Compound & Symmetry & Functional & Result \\
\hline
EuScO$_3$ & Pnma & DFT-r2SCAN & effective mass of holes in the c direction 2.8 m_0; hole eff. mass (a direction) 3.6 m_0; b-axis hole mass m$_h$,b 12 m_0 \\
RaCeN$_2$ & P6$_3$/mmc & DFT-r2SCAN & shortest Ce–N distance 2.46 Å; shortest Ra–N distance 2.95 Å \\
yttrium oxysulfide (Y$_2$O$_2$S) & P6$_3$/mmc & DFT-r2SCAN & EFG V$_{zz}$ (Y) 1.07 ×10²¹ V/m²; (V$_{xx}$ − V$_{yy}$)/V$_{zz}$ at the Y site 0.00; EFG V$_{zz}$ (O) -1.48 ×10²¹ V/m²; (V$_{xx}$ − V$_{yy}$)/V$_{zz}$ at the O site 0.00; size of the O NMR quadrupolar coupling C$_Q$ 0.915 MHz; O NQR frequency ν$_{NQR}$ (highest line) 0.274 MHz \\
ZrSn(PO$_4$)$_2$ & C2/m & DFT-r2SCAN & electron band mass 2.70 m_0 \\
Ca2Pt4Ga3Sn & P-4m2 & DFT-r2SCAN & Re ε$_r$ at 633 nm wavelength -12; imaginary part of the relative permittivity at 633 nm 18 \\
ZrW$_3$Fe$_8$ & P3m1 & DFT-r2SCAN & elastic constant C$_{11}$ 336 GPa; elastic constant C$_{12}$ 122 GPa; elastic constant C$_{13}$ 105 GPa; elastic constant C$_{33}$ 334 GPa; elastic constant C$_{44}$ 93.6 GPa; elastic constant C$_{14}$ 6.8 GPa \\
Ba$_2$ScPt$_4$Ga$_3$ & P$\bar{4}$m2 & DFT-r2SCAN & maximum ρλ over the transport axes 49.5 ×10⁻¹⁶ Ω m² \\
Zr$_3$Ni$_2$CuAl$_3$ & P$\bar{6}$2m & DFT-r2SCAN & Re ε$_r$ at 633 nm wavelength 2.2; imaginary part of the relative permittivity at 633 nm 30 \\
Pd$_2$Cu$_2$Au & C2/m & DFT-r2SCAN & 400–700 nm absorption cross section per volume of a sphere in water in the small-particle limit 20 μm²/μm³; 700–1350 nm absorption cross section per volume of a sphere in water in the small-particle limit 4.6 μm²/μm³ \\
HfPd$_3$Zn$_2$ & P$\bar{3}$m1 & DFT-r2SCAN & average Hf Bader charge 1.80 e; average Pd Bader charge -0.82 e; average Zn Bader charge 0.33 e \\
VCo$_5$Ga$_2$ & I4/mmm & DFT-r2SCAN & Re ε$_r$ at 633 nm wavelength 5.3; imaginary part of the relative permittivity at 633 nm 29 \\
La$_2$CoCuGe$_4$ & Amm2 & DFT-r2SCAN & EFG V$_{zz}$ (Co) -1.00 ×10²¹ V/m²; (V$_{xx}$ − V$_{yy}$)/V$_{zz}$ at the Co site 0.40; size of the Co NMR quadrupolar coupling C$_Q$ 10.1 MHz; Co NQR frequency ν$_{NQR}$ (highest line) 2.14 MHz; EFG V$_{zz}$ (Cu) -0.50 ×10²¹ V/m²; (V$_{xx}$ − V$_{yy}$)/V$_{zz}$ at the Cu site 0.47 \\
Li$_2$Ni$_2$PdO$_6$ & C2/m & DFT-HSE06 & calculated E$_g$ 2.2 eV \\
Cu4Sn2S5 & R-3m & DFT-r2SCAN & occupied S 3p band center relative to the Fermi level -3.91 eV \\
MgZn$_2$Ga$_3$ & R$\bar{3}$m & DFT-r2SCAN & volume 17 Å^3/atom \\
CoPdRhS$_4$ & Imma & DFT-r2SCAN & maximum ρλ over the transport axes 39.8 ×10⁻¹⁶ Ω m² \\